Simulation summary

an Au adatom on Os(0001) was studied in r2SCAN+rVV10, where its shortest distance to an Os atom at the most stable adsorption site equals 2.69 Å, its vertical adatom height in the most favourable adsorption site, referenced to the clean surface's outermost atom equals 2.17 Å, its Bader charge at the most stable site equals -0.19 e, its magnitude of the adatom's Hirshfeld magnetic moment (spin only) at the lowest-energy site equals 0.00 μB and its relative energy of the hcp site with respect to the fcc site equals -0.005 eV.